Calculated properties

| Compound | Symmetry | Method | n(Sc 3d) per atom summed over filled states | Band center ε_3d − EF of occupied Sc states [eV] | n(Hf 5d) per atom summed over filled states | Band center ε_5d − EF of occupied Hf states [eV] | n(Ge 4s) per atom summed over filled states | Band center ε_4s − EF of occupied Ge states [eV] |
|---|---|---|---|---|---|---|---|---|
| tetragonal ScHf2Ge2 | P4/mbm | DFT (r2SCAN) | 1.8 | -1.50 | 3.2 | -2.11 | 1.3 | -9.19 |